Simulation summary

When a neutral N interstitial in CaScS2 in R-3m (28-atom cell) is calculated with DFT-LDA, the density of states N(E) averaged over approximately E_F ± 0.4 eV is 0.338 states/eV per atom.

We ran HSEsol on nickel at the ruthenium position in RuB in P6̄m2 (1 in 18) and found that its density of states N(E) averaged over approximately E_F ± 0.4 eV is 0.227 states/eV per atom.

When Ba₂ScPd₄Sn₃ in P4̄m2 is calculated with HSE, the density of states N(E) averaged over approximately E_F ± 0.4 eV is 0.498 states/eV per atom.

We ran HSE on Mg14InBi in P4/mmm and found that its density of states N(E) averaged over approximately E_F ± 0.4 eV is 0.365 states/eV per atom.

When iridium at the titanium position in MoSi2-type Ti₂Pd in I4/mmm (1 in 18) is calculated with r²SCAN, the density of states N(E) averaged over approximately E_F ± 0.4 eV is 0.798 states/eV per atom.

When a neutral gold monovacancy (next to 4 O) in AuO in C2/c (32-atom cell) is calculated with HSE, the density of states N(E) averaged over approximately E_F ± 0.4 eV is 0.176 states/eV per atom.

When a neutral Cu vacancy (4-fold site) in Sr2AgCu3As4 in P-4m2 (30-atom cell) is calculated with r²SCAN, the density of states N(E) averaged over approximately E_F ± 0.4 eV is 0.368 states/eV per atom.

When Ti₅Pt in Cmmm is calculated with vdW-DF-cx, the density of states N(E) averaged over approximately E_F ± 0.4 eV is 1.345 states/eV per atom.

We ran HSE on a neutral arsenic monovacancy (4-fold site) in Sr₃Cu₂Zn₂As₄ in P3̄m1 (33-atom cell) and found that its density of states N(E) averaged over approximately E_F ± 0.4 eV is 0.125 states/eV per atom.

When germanium at the tin position in Ca₃ZnAl₃Sn₂ in P31m (1 in 12) is calculated with r²SCAN, the density of states N(E) averaged over approximately E_F ± 0.4 eV is 0.318 states/eV per atom.

When Ag substituting for Ir (next to 8 Cu, 2 Ir and 2 Pt) in Ir3PtCu4 in C2/m (16.7% Ag) is calculated with TPSS, the density of states N(E) averaged over approximately E_F ± 0.4 eV is 0.896 states/eV per atom.

When tin at the iron position in Fe₃Ge in Pm3̄m (16.7% Sn) is calculated with AM05, the density of states N(E) averaged over approximately E_F ± 0.4 eV is 0.848 states/eV per atom, the spin polarization around the Fermi energy is 12.28 %, the total spin magnetic moment of the cell is 3.976 μ_B and the largest single-site spin moment (m_max) is 2.615 μ_B.

We ran GGA-PBEsol on PbSO in P2₁3 (remark: doubtful: the average over energy may be far from the value at the Fermi level itself, and can even change the other way) and found that its density of states N(E) averaged over approximately E_F ± 0.4 eV is 0.586 states/eV per atom.

We ran r2SCAN+SOC on a neutral Al vacancy (8-fold site) in Ru3CoAl4 in P4/mmm (32-atom cell) and found that its density of states N(E) averaged over approximately E_F ± 0.4 eV is 0.754 states/eV per atom.

When tantalum at the zirconium position (13-fold site) in ScZr₂Fe in P4mm (1 in 16) is calculated with HSE, the density of states N(E) averaged over approximately E_F ± 0.4 eV is 0.504 states/eV per atom.

We ran SOGGA on a neutral nitrogen monovacancy in Sr₃FeN₃ in P6₃/m (28-atom cell) and found that its density of states N(E) averaged over approximately E_F ± 0.4 eV is 0.358 states/eV per atom, its spin polarization around the Fermi energy is -3.78 %, its total spin magnetic moment of the cell is 0.190 μ_B and its largest single-site spin moment (m_max) is 2.310 μ_B.

When VRh6Al in P4/mmm is calculated with r²SCAN, the density of states N(E) averaged over approximately E_F ± 0.4 eV is 0.777 states/eV per atom.

When RhCo₅Ni₄ in P1 is calculated with r²SCAN, the density of states N(E) averaged over approximately E_F ± 0.4 eV is 0.972 states/eV per atom, the spin polarization around the Fermi energy is -70.08 % and the largest single-site spin moment (m_max) is 2.009 μ_B.

We ran r2SCAN+rVV10 on the (100) surface plane of NaOsO₃ in Pnma (8.0 Å film) and found that its density of states N(E) averaged over approximately E_F ± 0.4 eV is 0.573 states/eV per atom.

When a neutral aluminum antisite on the gallium site (5-fold site) in Ba₂AuGa₃Al₄ in P4̄m2 (30-atom cell) is calculated with BEEF-vdW, the density of states N(E) averaged over approximately E_F ± 0.4 eV is 0.373 states/eV per atom.

When aluminum at the nickel position (site 5 of 6) in Co₅Pt₃Ni₆ in P3m1 (4.17% Al) is calculated with N12, the density of states N(E) averaged over approximately E_F ± 0.4 eV is 1.340 states/eV per atom, the spin polarization around the Fermi energy is -64.18 %, the total spin magnetic moment of the cell is 50.03 μ_B and the largest single-site spin moment (m_max) is 1.768 μ_B.

We ran HSEsol on a neutral Te interstitial in Cu6NbWTe8 in P-4m2 (32-atom cell) and found that its density of states N(E) averaged over approximately E_F ± 0.4 eV is 0.145 states/eV per atom.

We ran HSE on Cu substituting for Ag in Ca2AgGa3Ge4 in P-4m2 (25% Cu) and found that its density of states N(E) averaged over approximately E_F ± 0.4 eV is 0.237 states/eV per atom.

We ran HISS on arsenic at the silicon position in GdMnSi in P4/nmm (1 in 8) and found that its density of states N(E) averaged over approximately E_F ± 0.4 eV is 0.416 states/eV per atom, its spin polarization around the Fermi energy is -23.17 %, its total spin magnetic moment of the cell is 93.2 μ_B and its largest single-site spin moment (m_max) is 7.384 μ_B.